carbon (space group Fd-3m), Be-Be pair (Be_C–Be_C), charge +1, spin 1/2, about Cs symmetry, nucleus: Be with 3 C at 1.80 to 1.86 Å and 1 Be at 1.84 Å, part of the defect, 1.8 Å from the atom with the most spin
functional: PBEsol on HSE06 geometries
⁹Be isotropic hyperfine interaction constant a: 3.26 MHz
axial component b of the beryllium-9 hyperfine tensor (A∥ = A_iso + 2b): -1.71 MHz
quadrupole interaction constant eQV_zz/h for ⁹Be: 0.31 MHz
atomic spin population (Voronoi partitioning): 0.063 electrons

cubic gallium arsenide, O-Be pair (O_As–Be_Ga), charge -1, spin 1/2, about Cs symmetry, nucleus: Be with 1 O at 1.62 Å and 3 As at 2.32 to 2.47 Å, part of the defect, 3.75 Å from the atom with the most spin
functional: hybrid DFT (HSE06)
remark: this charge is never the stable one
⁹Be isotropic hyperfine interaction constant a: 0.10 MHz
axial component b of the beryllium-9 hyperfine tensor (A∥ = A_iso + 2b): -0.24 MHz
quadrupole interaction constant eQV_zz/h for ⁹Be: -0.95 MHz
quadrupole asymmetry parameter: 0.48
atomic spin population (Voronoi partitioning): 0.010 electrons
l = 1 component of the spin population in the atom's PAW sphere: 0.002 electrons

wurtzite gallium nitride, Mn-Be pair (Mn_Ga–Be_Ga), charge +1, spin 1, about Cs symmetry, nucleus: Be with 3 N at 1.73 Å, part of the defect, 3.43 Å from the atom with the most spin
functional: DD-PBE0 on HSE06 geometries
⁹Be isotropic hyperfine interaction constant a: -0.23 MHz
axial component b of the beryllium-9 hyperfine tensor (A∥ = A_iso + 2b): -0.29 MHz
quadrupole interaction constant eQV_zz/h for ⁹Be: 1.83 MHz
atomic spin population (Voronoi partitioning): 0.006 electrons

4H-silicon carbide, Be-Al pair (Be_Si–Al_Si), 4H polytype, charge -1, spin 1, on the hexagonal site of Si and the hexagonal site of Si, about C1 symmetry, nucleus: Be with 3 C at 1.78 to 1.90 Å, part of the defect, 2.19 Å from the atom with the most spin
functional: PBEsol on HSE06 geometries
remark: the ground state is unsure
⁹Be isotropic hyperfine interaction constant a: 1.31 MHz
axial component b of the beryllium-9 hyperfine tensor (A∥ = A_iso + 2b): 0.52 MHz
atomic spin population (Voronoi partitioning): 0.094 electrons